DFT results

Within DFT (r2SCAN), Cu3Co2Hf3 in P-62m, hexagonal is found to have a density of states within about 0.2 eV of the Fermi energy of 0.722 states/eV per atom.

Sn2PdNi2 in P3m1, trigonal (under biaxial strain of +1% in the (0001) plane) was studied in DFT (r2SCAN), where its density of states within about 0.2 eV of the Fermi energy equals 0.436 states/eV per atom, its elastic strain energy equals 2.862 meV atom⁻¹ and its average of the two in-plane principal stresses (tension taken as positive) equals 2.911 GPa.

Within HSEsol, Pd2FeZr in I4/mmm, tetragonal is found to have a density of states within about 0.2 eV of the Fermi energy of 0.404 states/eV per atom, a spin polarization ratio near the Fermi energy of -22.89 %, a Hill-averaged shear modulus G_H of 64.80 GPa, an E_VRH of 172.0 GPa, an elastic constant C11 of 204.2 GPa and an elastic constant C12 of 137.7 GPa.

Within hybrid DFT (HSE06), Al6Nb in C2/m, monoclinic is found to have a density of states within about 0.2 eV of the Fermi energy of 0.319 states/eV per atom.

Ga4Li3NiCa2 in P-4m2, tetragonal was studied in DFT (PBEsol), where its density of states within about 0.2 eV of the Fermi energy equals 0.564 states/eV per atom.

Within OFR2, Ru3V in Pm-3m, cubic is found to have a density of states within about 0.2 eV of the Fermi energy of 1.158 states/eV per atom and a ⟨v_F⟩ of 4.436 10⁵ m/s.

Co4Mn3Fe in Im-3m was studied in DFT (PBEsol), where its density of states within about 0.2 eV of the Fermi energy equals 0.771 states/eV per atom, its spin polarization ratio near the Fermi energy equals 75.04 %, its Hill-averaged shear modulus G_H equals 114.2 GPa, its E_VRH equals 292.6 GPa, its maximum local spin moment equals 2.845 Bohr magnetons and its Poisson's ratio (Voigt–Reuss–Hill average) equals 0.281.

Within v2-sregTM, Ni3Sn in Fm-3m is found to have a density of states within about 0.2 eV of the Fermi energy of 0.704 states/eV per atom and a ⟨v_F⟩ of 4.650 10⁵ m/s.